With DFT-r2SCAN, we obtain for the Sn_Ga defect (site 2 of 2) in rhombohedral ordered Ga0.5Al0.5As (space group R3m) (25% Sn substitution) (remark: doubtful: the moment doesn't fit the electron count, so bands are partly filled on this k-mesh) a calculated largest Eg near the Fermi energy of 0.415 eV and a calculated energy gap between occupied and unoccupied states of 0.000 eV.
With r²SCAN+rVV10, we obtain for a neutral Te vacancy (site 3 of 5) in BiSb3SeTe5 (space group Cm) (30-atom cell) a calculated largest Eg near the Fermi energy of 0.296 eV and a calculated energy gap between occupied and unoccupied states of 0.296 eV.